DFT results

We ran r2SCAN on monoclinic ordered Ba0.2Sr0.8O in C2/m and found that its total magnetic moment per atom is 0.0 μB per atom.
When orthorhombic Er2ZnGe3 in Pnma is calculated with r2SCAN (remark: 4f moments left out), the total magnetic moment per atom is 0.0 μB per atom.
We ran r2SCAN on AsTe in Fm-3m and found that its total magnetic moment per atom is 0.0 μB per atom.
When Rb2CaP2O6 in R-3m is calculated with HSE06, the total magnetic moment per atom is 0.0 μB per atom.
We ran r2SCAN on orthorhombic Co3Ga2Ge in Cmmm and found that its total magnetic moment per atom is 0.3 μB per atom.
We ran r2SCAN on cubic Li2Ca in Fd-3m and found that its total magnetic moment per atom is 0.0 μB per atom.
We ran r2SCAN on Bi2MgO4 in C2/m and found that its total magnetic moment per atom is 0.0 μB per atom.
We ran r2SCAN on orthorhombic HfPt3 in Pmmn and found that its total magnetic moment per atom is 0.0 μB per atom.
We ran r2SCAN on Mg36MoIr17 in P4/mmm and found that its total magnetic moment per atom is 0.0 μB per atom.
We ran r2SCAN on triclinic ordered ZrSn0.125Si0.875 in P-1 and found that its total magnetic moment per atom is 0.0 μB per atom.
We ran r2SCAN on monoclinic Sr3Ta2O8 in C2/c and found that its total magnetic moment per atom is 0.0 μB per atom.
We ran r2SCANh on Ba7RhTa16O48 in C2/m and found that its total magnetic moment per atom is 0.0 μB per atom.
When tetragonal Cu2HgGeTe4 in I-42m is calculated with HSE06+D3, the total magnetic moment per atom is 0.0 μB per atom.
When monoclinic USb2O6 in C2/m is calculated with r2SCAN+U+rVV10, the total magnetic moment per atom is 0.0 μB per atom.
When rhombohedral Ca3V5O12 in R-3c is calculated with r2SCAN+U, the total magnetic moment per atom is 0.3 μB per atom.
We ran r2SCAN+rVV10 on Ba4TiP4 in P-43n and found that its total magnetic moment per atom is 0.0 μB per atom.